First-principles data

r2SCAN (VASP, relaxed) run on Sb_Si at the a-Ti₀.₅₀(Si,Ge)0.50/Si₀.₅Ge₀.₅ contact (sample 4, plane 5, site 1, neighbours: 1 Ge, 3 Si) finished: segregation energy with respect to a bulk site = -0.338 eV, electron injection barrier shift = -0.702 eV, volume change on adding the dopant = 12.5 Å^3
r2SCAN (CP2K, relaxed) run on nitrogen diffusion via O-Si⁴⁺-O around site 79 in amorphous SiO₂ model A (Si-O-Si bond angles of 137° and 138°) finished: formation energy (reference: atom in c-Si) = 3.00 eV, net energy change on hopping = -0.147 eV
PET-MAD (a learned potential) run on Tl moving between two O atoms bonded to the same Si⁴⁺ at the Si(001)/SiO₂ interface (model A, around site 24, with Si–O–Si angles of 148° and 119°) finished: net energy change on hopping = -3.18 eV, migration barrier = 0.0414 eV
PET-MAD (a learned potential) run on O/Be/Ni/Be(0001) at +4.1% strain finished: Ead of O at 1/4 ML coverage = -5.34 eV, energy of adsorption of additional oxygen from 1/4 up to 1/2 monolayer coverage = -5.47 eV, adsorption energy E_ads of the O added between 1/2 and 1 ML = -4.34 eV, perpendicular stretch frequency ν⊥ of O adatoms at 1/4 ML = 481 cm^-1
PET-MAD (a learned potential) run on atomic oxygen on the V monolayer supported on Os/Ru(0001) at a strain of -3% finished: Ead of O at 1/4 ML coverage = -6.44 eV, energy of adsorption of additional oxygen from 1/4 up to 1/2 monolayer coverage = -5.97 eV, adsorption energy E_ads of the O added between 1/2 and 1 ML = -4.92 eV, perpendicular stretch frequency ν⊥ of O adatoms at 1/4 ML = 547 cm^-1
HSE run on Pb hop along O–Ge–O (Ge for Si⁴⁺, Si(110)/SiO₂ interface, model D, around site 32, θ(Si–O–Si) = 158°, 128°) finished: formation energy (reference: atom in c-Si) = 1.47 eV, migration barrier = 0.22 eV
PET-MAD (a learned potential) run on Si(110)/SiO₂ interface model A at -2.0% strain with C migrating along NH-Si(IV)-O around site 19 (NH substituted for one O, Si-O-Si angles 139° and 147°) finished: formation energy (reference: atom in c-Si) = 3.50 eV, net energy change on hopping = 1.45 eV
CCSD(T) at the basis limit run on H₃SiH₂Si–AsH₂ bond insertion by AlH finished: prereactive complex binding energy = 17.64 kJ mol⁻¹, activation barrier for insertion = 36.65 kJ mol⁻¹, reaction energy ΔE = -152.34 kJ mol⁻¹
PET-MAD (a learned potential) run on a (11-21) grain boundary in Ru with C in hole 2 finished: mean segregation energy ΔE_seg per point defect = -0.262 eV, grain boundary excess volume = 0.308 angstrom
PET-MAD (a learned potential) run on B hopping along Si²⁺-O-Si³⁺ at a rough Si(001)/SiO2 interface (across 31: Si-O-Si 172°) at +6.0% strain finished: net energy change on hopping = 0.643 eV, migration barrier = 1.54 eV
CCSD(T) at the basis limit run on H₃Ge–NHSiH₃ bond insertion by GaH finished: prereactive complex binding energy = 40.69 kJ mol⁻¹, activation barrier for insertion = 54.30 kJ mol⁻¹, reaction energy ΔE = -151.84 kJ mol⁻¹
r2SCAN (CP2K, relaxed, arrangements: 3) run on Ge hopping along O-Si⁴⁺-Se(for O) at a Si(110)/SiO2 interface, model D (around 12: Si-O-Si 128° and 127°) finished: formation energy (reference: atom in c-Si) = 3.53 eV, net energy change on hopping = -0.587 eV
LDA (SIESTA, unrelaxed, minimal basis) run on (101̄1) grain boundary in ruthenium with sulfur replacing the host atom at the more open site finished: area-specific resistance = 0.4801 fΩ m²
PET-MAD (a learned potential, unrelaxed) run on S in a void of the film (site 2, with 2 Ti, 4 Ge and 1 Si as neighbours) at a contact of amorphous Ti0.50(Si,Ge)0.50 on Si0.5Ge0.5, wide sample 4 finished: segregation energy with respect to a bulk site = 2.23 eV
PET-MAD (a learned potential) run on oxygen adlayer formed by exposing Mo(110) to 30 langmuirs of O₂ at 300 K finished: adsorption energy of the last O atoms added = -4.24 eV, average E_ads of O = -4.74 eV
PET-MAD (a learned potential) run on Cu hopping along Si⁰-Si³⁺-O at a Si(111)/SiO2 interface, model E (entry 1: Si-Si 2.33 Å, Si-O-Si 114°) at -1.5% strain finished: formation energy (reference: atom in c-Si) = -0.0105 eV, migration barrier = 2.72 eV
HSE06 with spin–orbit coupling run on a-Ti₀.₅₀Si₀.₅₀/Si interface model 10 with B_Si in plane 3 (site 1, 4 Si in the first shell) finished: segregation energy with respect to a bulk site = -0.856 eV, electron injection barrier shift = 0.679 eV
HSE run on Si diffusion via the O–Si⁴⁺–O path at the +0.7%-strained SiO₂/Si(001) interface (model A, hop around site 8, ∠Si–O–Si = 134° and 125°) finished: formation energy (reference: atom in c-Si) = 4.29 eV, net energy change on hopping = -0.826 eV, migration barrier = 0.628 eV
a tunnelling model on r2SCAN (our DFT code, unrelaxed) run on Ga_Si at the a-Ti₀.₅₀(Si,Ge)0.50/Si₀.₅Ge₀.₅ contact (sample 12, plane 3, site 2, neighbours: 2 Ge, 2 Si) finished: base-10 logarithm of the contact resistivity in Ω·cm² = -9.44
r2SCAN (our DFT code, on a learned potential's structure, coarse mesh) run on Rh Σ19(331) GB with co-segregated H (interstitial site 2) and Si (small-volume substitutional site) finished: mean segregation energy ΔE_seg per point defect = -0.0598 eV
r2SCAN (VASP, unrelaxed, k points: 4) run on Ga at film void site 2 (neighbors Ti ×1, Ge ×5) in a-Ti₀.₅₀Ge₀.₅₀/Ge contact stack sample #1 finished: segregation energy with respect to a bulk site = 1.19 eV, electron injection barrier shift = -0.130 eV
MP2 (Psi4) run on H₃Si–SeH bond insertion by Al(CH₃) finished: prereactive complex binding energy = 17.04 kJ mol⁻¹, activation barrier for insertion = 34.90 kJ mol⁻¹, reaction energy ΔE = -185.69 kJ mol⁻¹
MP2 (PySCF) run on HF + F(H₃C)₂Si-OCF₃ reaction finished: activation energy Ea = 1.026 eV, E_rxn = -0.294 eV
a tunnelling model on r2SCAN (our DFT code, unrelaxed) run on a-Ti₀.₅₀Si₀.₅₀/Si interface model 19 with Se_Si in plane 2 (site 1, 4 Si in the first shell) finished: base-10 logarithm of the contact resistivity in Ω·cm² = -9.42